crystal & symmetry & system & theory & remark & result & experiment \\
\hline
a free-standing (001) film of 6 cation layers cut from tetragonal (P42/nmc) HfO2 & - & indexed on a 3.6 × 3.6 × 5.2 Å cell, with 2 × (O replaced by 2 F) on each face per 25 Å² cell & HSE06 on r²SCAN+rVV10 geometries & not checked against measurements; it may have no barrier to the lower form; only metastable & surface energy (mean of both faces, relative to the crystal and free HF and H2O at 0 K) -0.79 J/m²; energy relative to the bulk monoclinic (P21/c) phase and free HF and H2O at 0 K -53.4 meV per cation; energy change from the bare film (per O replaced by 2 F, taking up HF and giving off H2O, negative if favorable) -1.679 eV; magnitude of the difference between its faces' vacuum levels 0.00 eV; change in ionisation energy from the bare film (from the bulk band edge, mean of both faces) 0.49 eV & - \\
a free-standing (010) film of 4 cation layers cut from polar orthorhombic (Pca21) ZrO2 & - & polar axis c, in-plane lattice relaxed, with areas as cut, bare & one-shot HSE06 on r²SCAN+rVV10 orbitals and geometries & not checked against measurements & surface energy (mean of both faces) 1.69 J/m²; energy relative to the bulk monoclinic (P21/c) phase 770.9 meV per cation; energy of the crystal that it was cut from relative to the bulk monoclinic (P21/c) phase 62.4 meV per cation & - \\
NiAl & Pm-3m & (210) surface, outer planes as cut: Al/Ni/Al/Ni at depths of 0.0/0.6/1.3/1.9 Å & r²SCAN+rVV10//rev-vdW-DF2 & not checked against measurements & surface energy (at mid-range chemical potentials) 2.23 J/m² & - \\
anatase TiO2 (101) (bulk I41/amd, free-standing slab, 4 cation layers) & - & 2×1 cell, with 2 × (O replaced by 2 F) on each face per 39 Å² cell & LDA on r²SCAN+rVV10 geometries & not checked against measurements & surface energy (mean of both faces, relative to the crystal and free HF and H2O at 0 K) -0.51 J/m²; energy change from the bare film (per O replaced by 2 F, taking up HF and giving off H2O, negative if favorable) -1.554 eV; magnitude of the difference between its faces' vacuum levels 0.00 eV & - \\
free-standing α-Al2O3(0001) slab (corundum, R-3c) with 8 cation layers & - & indexed on a 4.8 × 4.8 × 13.0 Å cell, in-plane lattice relaxed, with areas as cut, bare & r²SCAN on r²SCAN+rVV10 geometries & not checked against measurements & surface energy (mean of both faces) 1.87 J/m²; energy relative to the bulk α (corundum, R-3c) phase 285.0 meV per cation; magnitude of the difference between its faces' vacuum levels 0.00 eV & - \\
NiSi2 & Fm-3m & (110) surface & optB88-vdW//rev-vdW-DF2 & not checked against measurements; in this method the crystal is unstable against its neighbouring phases & surface energy 1.15 J/m² & - \\
Ni2Si & Pnma & (111) slab, outer planes as cut: Si/Ni/Ni/Ni at depths of 0.0/0.6/0.7/0.9 Å, axes: 5.0 × 3.7 × 7.0 Å & r²SCAN+rVV10//rev-vdW-DF2 & not checked against measurements & surface energy (at mid-range chemical potentials) 2.92 J/m² & - \\
a free-standing (0001) film of 6 cation layers cut from α (corundum, R-3c) Ga2O3 & - & indexed on a 5.0 × 5.0 × 13.4 Å cell, with 1 HF taken up on each face per 22 Å² cell & one-shot HSE06 on r²SCAN+rVV10 orbitals and geometries & not checked against measurements & surface energy (mean of both faces, relative to the crystal and free HF at 0 K) 0.04 J/m²; energy relative to the bulk β (C2/m) phase and free HF at 0 K 80.6 meV per cation; energy of the crystal that it was cut from relative to the bulk β (C2/m) phase 72.4 meV per cation; energy change from the bare film (per HF taken up, negative if favorable) -1.385 eV & - \\
antipolar Pbca Hf0.5Zr0.5O2 (100) slab in vacuum (6 cation layers) & - & indexed on a 10.0 × 5.2 × 5.1 Å cell, Hf and Zr in alternate planes, with 2 × (O replaced by NH) on each face per 27 Å² cell & HSE06 on r²SCAN+rVV10 geometries & not checked against measurements & surface energy (mean of both faces, relative to the crystal and free NH3 and H2O at 0 K) 2.84 J/m²; energy relative to the bulk monoclinic (P21/c) phase and free NH3 and H2O at 0 K 838.2 meV per cation; energy of the crystal that it was cut from relative to the bulk monoclinic (P21/c) phase 55.4 meV per cation; energy change from the bare film (per O replaced by NH, taking up NH3 and giving off H2O, negative if favorable) 0.823 eV & - \\
Rh2Si & Pnma & (101) surface, outer planes as cut: Si/Si/Rh/Rh at depths of 0.0/1.0/1.3/1.5 Å, axes: 5.5 × 3.9 × 7.4 Å & RPBE//rev-vdW-DF2 & not checked against measurements & surface energy (at mid-range chemical potentials) 1.91 J/m² & - \\
MoSi2 & I4/mmm & (001) slab, outer planes as cut: Si/Mo/Si/Si at depths of 0.0/1.3/2.6/3.9 Å, axes: 3.2 × 3.2 × 7.9 Å & rev-vdW-DF2 & not checked against measurements & surface energy 2.48 J/m² & - \\
Mo & Im-3m & (501) slab, unreconstructed, vicinal to (100) & RPBE on rescaled PBEsol geometries & not checked against measurements & surface energy 2.99 J/m² & Mo (bcc, Im-3m): mean surface energy 2.2 J/m² \\
Rh & Fm-3m & (465) slab, unreconstructed, vicinal to (111) & RPBE on rescaled PBEsol geometries & not checked against measurements & surface energy 2.00 J/m² & - \\
(11-20) slab in vacuum with 8 cation layers cleaved from bulk wurtzite AlN (space group P6_3mc) & - & bare & PBEsol on r²SCAN+rVV10 geometries & not checked against measurements & surface energy (mean of both faces) 2.44 J/m²; energy relative to the bulk wurtzite (P63mc) phase 509.2 meV per cation; magnitude of the difference between its faces' vacuum levels 0.01 eV & - \\
TiSi & Pnma & (101) surface, outer planes as cut: Ti/TiSi/Si/Si at depths of 0.0/1.0/1.4/2.2 Å, axes: 6.5 × 3.6 × 5.0 Å & rev-vdW-DF2 & not checked against measurements & surface energy 2.51 J/m² & - \\
(11-20) slab in vacuum with 7 cation layers cleaved from bulk wurtzite GaN (space group P6_3mc) & - & bare & r²SCAN+rVV10 & not checked against measurements & surface energy (mean of both faces) 2.19 J/m²; energy relative to the bulk wurtzite (P63mc) phase 559.1 meV per cation; magnitude of the difference between its faces' vacuum levels 0.00 eV & - \\
VSi2 & P6222 & (20-21) slab, outer planes as cut: VSi2/V/Si2/Si at depths of 0.0/0.6/0.7/1.2 Å & RPBE//rev-vdW-DF2 & not checked against measurements & surface energy 2.11 J/m² & - \\
NbAl3 & I4/mmm & (101) slab, outer planes as cut: Nb/Al/Al/Al at depths of 0.0/0.9/1.8/2.6 Å, axes: 3.8 × 3.8 × 8.6 Å & RPBE//rev-vdW-DF2 & not checked against measurements & surface energy (at mid-range chemical potentials) 2.97 J/m² & - \\
TiSi2 & Fddd & (113) slab, outer planes as cut: Si/Si/Si/Si at depths of 0.0/0.6/0.8/1.4 Å, axes: 4.8 × 8.3 × 8.5 Å & rev-vdW-DF2 & not checked against measurements & surface energy (at mid-range chemical potentials) 2.01 J/m²; surface energy (Si-poor limit) 2.05 J/m²; surface energy (Si-rich limit) 1.97 J/m² & - \\
a free-standing (10-11) film of 4 cation layers cut from hexagonal (P-3m1) La2O3 & - & indexed on a 3.9 × 3.9 × 6.1 Å cell, bare & r²SCAN on r²SCAN+rVV10 geometries & not checked against measurements & surface energy (mean of both faces) 1.31 J/m²; energy relative to the bulk hexagonal (P-3m1) phase 558.4 meV per cation; magnitude of the difference between its faces' vacuum levels 0.01 eV & - \\
HfSi & Pnma & (100) slab, outer planes as cut: Hf/Hf/Si/Si at depths of 0.0/1.0/1.9/2.5 Å, axes: 6.9 × 3.8 × 5.2 Å & optB88-vdW//rev-vdW-DF2 & not checked against measurements & surface energy (at mid-range chemical potentials) 3.17 J/m² & - \\
free-standing (110)-cut membrane of rutile-structured SnO2 (P42/mnm) comprising 4 cationic layers & - & 2×1 cell, with 2 × (O replaced by NH) on each face per 43 Å² cell & r²SCAN on r²SCAN+rVV10 geometries & not checked against measurements & surface energy (mean of both faces, relative to the crystal and free NH3 and H2O at 0 K) 1.51 J/m²; energy relative to the bulk rutile (P42/mnm) phase and free NH3 and H2O at 0 K 506.2 meV per cation; energy change from the bare film (per O replaced by NH, taking up NH3 and giving off H2O, negative if favorable) 0.276 eV & - \\
free-standing (101)-cut membrane of rutile-structured GeO2 (P42/mnm) comprising 3 cationic layers & - & bare & HSE06 on r²SCAN+rVV10 geometries & not checked against measurements; it may have no barrier to the lower form; only metastable & surface energy (mean of both faces) 1.58 J/m²; energy relative to the bulk rutile (P42/mnm) phase 762.9 meV per cation; magnitude of the difference between its faces' vacuum levels 0.00 eV & - \\
unsupported MgO(210) film (NaCl structure, Fm-3m, 26 cation layers) & - & bare & LDA on r²SCAN+rVV10 geometries & not checked against measurements & surface energy (mean of both faces) 1.94 J/m²; energy relative to the bulk rock salt (Fm-3m) phase 182.4 meV per cation; magnitude of the difference between its faces' vacuum levels 0.00 eV & - \\
CoSi2 & - & (112) surface, fluorite structure, unreconstructed, terrace ending in a whole Si-Co-Si layer, vicinal to (111), lowest-energy edge termination in PBEsol at midway chemical potentials, whose least coordinated atom is Si with 5 neighbours, with 1 more Si atom per period than the crystal and its terraces would have & r²SCAN+rVV10 on rescaled PBEsol geometries & not checked against measurements & surface energy (chemical potentials midway between the pure elements' limits) 2.24 J/m² & - \\
Al3Ti & I4/mmm & (100) slab, axes: 3.8 × 3.8 × 8.6 Å & r²SCAN+rVV10//rev-vdW-DF2 & not checked against measurements & surface energy 2.14 J/m² & - \\
TaSi2 & P6422 & (10-10) slab, outer planes as cut: Si/Ta2/Si/Si2 at depths of 0.0/0.8/1.5/2.2 Å & r²SCAN+rVV10//rev-vdW-DF2 & not checked against measurements & surface energy (at mid-range chemical potentials) 3.02 J/m² & - \\
TiN & Fm-3m & (3 -1 1) surface, unreconstructed, vicinal to (100), lowest-energy edge termination in PBEsol at midway chemical potentials, whose least coordinated atom is N with 3 neighbours, with 0.5 more N atoms per period than the crystal and its terraces would have & LDA on rescaled PBEsol geometries & not checked against measurements & surface energy (chemical potentials midway between the pure elements' limits) 2.93 J/m² & - \\